Computed values

gaseous [Ba(OEt)2]2; PBE0-D3(BJ); d_min(Ba-O), central atom to ligand: 2.296 Å; largest Ba-O separation between central Ba and a ligand O: 2.808 Å; q_IAO of the central Ba: 1.91 e; Q_Bader of the central Ba: 1.62 e; interatomic distance between the two central atoms: 3.525 Å